Simulation summary

| Crystal | Case | Method | Remark | Result |
|---|---|---|---|---|
| H₂* on Al/Ir-terminated IrAl(110) precovered with 4.9 I*/nm² | slab cell with a surface area of 1.02 nm² | optB88-vdW//rev-vdW-DF2 | the same calculation in rev-vdW-DF2 missed its lab check on clean surfaces; it may split as it lands | adsorption energy (negative if bound) -0.09 eV; change in adsorption energy from the clean surface (positive if weaker) -0.03 eV |
| SiH₂Cl₂ on fluorinated bixbyite In₂O₃(111) (10.1 F/nm²) | coverage 0.56 × 10¹⁴ cm⁻², molecular state | rev-vdW-DF2//r2SCAN+rVV10 | not checked against measurements; one of several forms of this termination; at best metastable, as a reacted form is lower in r2SCAN+rVV10 | adsorption energy (negative if bound) -0.49 eV |
| AlBrCl₂ on Al-terminated ZrAl₃(110) with the ZrAl₃-type (D0₂₃) structure | - | optB88-vdW//rev-vdW-DF2 | the same calculation in rev-vdW-DF2 missed its lab check | adsorption energy (negative if bound) -2.25 eV; formation energy (against Al(s), HBr(g), HCl(g) and H2(g)) -5.52 eV |
| NH₃* on CO-precovered Ru(0001), 9.8 CO nm⁻² | slab cell with a surface area of 1.02 nm² | optB88-vdW//rev-vdW-DF2 | the same calculation in rev-vdW-DF2 missed its lab check on clean surfaces | adsorption energy (negative if bound) -1.68 eV; change in adsorption energy from the clean surface (positive if weaker) -0.52 eV |